The (100) surface plane of ordered Ba$_{0.25}$Sr$_{0.75}$TiO$_{3}$ (I4mm) (terminated by half a plane of Ti$_{4}$O$_{8}$, with BaSr$_{3}$O$_{4}$ beneath) was studied in r2SCAN meta-GGA, where its isotropic part of the surface stress tensor (positive for tension) equals 2.4 N/m.